Formula & Space group & Method & Remark & Energy of mixing from Zr2Ru3NiSi3 and Zr2Ru3NiGe3 in the Amm2 structure [meV/atom] \\
\hline
Zr$_2$Ru$_3$NiSi$_2$Ge & Amm2 & PET-OMat-S (machine-learned potential) & doubtful: the cell and its end members may not have kept one structure & 24.43 \\